hydroxylated MgO(111) with 13.1 bridging OH per nm², reaction O-H* + HfCl4 → O-HfCl3* + HCl (first ligand exchange), lateral cell area of 0.91 nm² by rev-vdW-DF2//r2SCAN+rVV10 (remark: not checked against measurements) => precursor-state adsorption energy before reaction (negative = bound) -2.24 eV, overall reaction energy, from separated reactants to separated products -1.87 eV, energy of the adsorbed products relative to the separated reactants, before desorption -2.26 eV, ΔE_des of the gaseous product 0.39 eV
bulk NiCl2 in R-3m, etch reaction NiCl2(s) + H(Me2amd)(g) → NiCl(Me2amd)(g) + HCl(g) (Me2amd = N,N'-dimethylacetamidinate) by RPBE//r2SCAN+rVV10 (remark: only r2SCAN+rVV10 has a lab check's verdict) => overall ΔE per removed atom 1.12 eV
dimerized Si(100)-(2×1) surface saturated with one H atom per dimer atom, reaction Si-H* + SiHCl3 → Si-Cl* + SiH2Cl2, in-plane cell area 1.18 nm², pressure of the gas 10 Pa by transition-state theory on HSE06-D3(BJ)//r2SCAN+rVV10 (remark: r2SCAN+rVV10 missed its lab check on sticking probabilities) => E_a(from adsorbed state, 250 °C) in the Arrhenius rate law 1.55 eV, lg(k/s⁻¹) for the reaction starting from the adsorbed state, 250 °C -2.5, common logarithm of the rate coefficient for the reverse process (per second) at 250 °C -2.1, log10 of the reactive sticking coefficient at 250 °C -15.1
Ga2O3 in the amorphous phase, Ga atom (bonded to 5 O; 3.76 Å from the defect) at an O vacancy holding one H (charge -1; as H on metal; the missing O was bonded to 3 Ga; nearest metals Ga at 1.7 Å, Ga at 1.9 Å, Ga at 2.3 Å, Ga at 3.4 Å and Ga at 3.6 Å) by r2SCAN meta-GGA (remark: not checked against measurements; a learned potential made the glass; metals trap two of the electrons, and in HSE06 such forms are almost never as stable as charge +1; without the cell's charged background, about 0.2 eV higher per unit of positive charge; with the core hole its sign may differ) => initial-state Ga 1s core-level binding energy shift relative to the Ga average in the defect-free film -0.52 eV, ΔE_B(Ga 1s, initial state) with respect to the same site in the defect-free cell -0.32 eV
amorphous oxide of In and Zn in the atomic ratio 1:5, O atom (bonded to 4 Zn at 1.95 to 2.04 Å) (the higher in coupling of 2 such), quenched structure 1, no defects by HSE06 on r2SCAN geometries (remark: such values missed their lab check; a learned potential made the glass) => ¹⁷O quadrupole coupling constant (C_Q) 2.90 MHz
LiNbO3 in R3c, LiNbO3-type structure, in compression along [0001], other stresses relaxed by r2SCAN meta-GGA (remark: past the first instability in r2SCAN) => d(Nb–O) of the most stretched bond at compressive strain ε_c = 27% 2.124 angstrom, d(Nb–O) of the most stretched bond at compressive strain ε_c = 28% 2.141 angstrom, d(Nb–O) of the most stretched bond at compressive strain ε_c = 28.5% 2.154 angstrom, d(Nb–O) of the most stretched bond at compressive strain ε_c = 29% 2.165 angstrom, d(Nb–O) of the most stretched bond at compressive strain ε_c = 29.5% 2.180 angstrom, d(Nb–O) of the most stretched bond at compressive strain ε_c = 30% 2.192 angstrom
decomposition of surface-bound RhF5 to surface-bound RhF4 and fluorine adatom on Rh(111) by rev-vdW-DF2 (remark: this method missed its lab check) => E_TS − E_IS, with the adsorbed reactant as initial state 0.43 eV
gas-phase reaction CH3C(O)OH + SiH(NH2)3 → H2 + Si(NH2)3(OC(O)(CH3)), second reactant: a molecular model of a hydride on nitride; surface modeled: silicon nitride by ωB97X-D3(BJ) => entropy of reaction at 298 K and 1 bar -58.8 J/(mol K), ΔZPE of reaction -19.0 kJ mol⁻¹
scandium trialuminide in Pm-3m, #221, Au solute, rich conditions defined by equilibrium with the elemental solids or by vacancy formation energies falling to zero, other intermetallic or compound phases disregarded by PBEsol on r2SCAN geometries (remark: the same calculation in r2SCAN missed its lab check) => activation energy for Al-vacancy-mediated diffusion at equilibrium under Al-rich conditions, referenced to the most stable site 2.82 eV, equilibrium activation energy Q for diffusion via Al vacancies in the Sc-rich limit, measured from its lowest-energy site 2.19 eV
elementary step SiHF* + * → SiF* + H* on tetragonal WSi2(112) with Si termination by rev-vdW-DF2 (remark: this method missed its lab check; the surface itself rearranges; the barrier may be too low, as DFT didn't follow the whole path) => E_TS − E_IS, with the adsorbed reactant as initial state 0.63 eV
wurtzite GaN in P63mc, As on N's site next to a vacancy of Ga, net spin 0 μB at charge -1 and 1 μB at charge -2 by DD-r2SCAN + one-dimensional multiphonon theory with HSE06 coupling (remark: the same atoms are lower as another defect; a lower electronic state was found; one charge is never the lowest (negative U); such values missed their lab check badly, and real capture can be far faster) => σ_n (direct multiphonon, 300 K, q = -1) 1.2e-18 cm²
rutile tin dioxide, Li-for-Sn substitution (Li_Sn), -3 charge state, 1 × 10²⁰ defects per cm³, excluding scattering by free carriers, isotropic average by r2SCAN + T-matrix and Boltzmann transport (remark: this method missed its lab check on dopants that give free carriers; the defect's scattering is probably a little low) => κ_lat at 300 K with boundary scattering (L = 20 nm) 9.11 W m⁻¹ K⁻¹, κ_lat at 300 K with boundary scattering (L = 100 nm) 15.3 W m⁻¹ K⁻¹, κ_lat at 300 K with boundary scattering (L = 1000 nm) 23.2 W m⁻¹ K⁻¹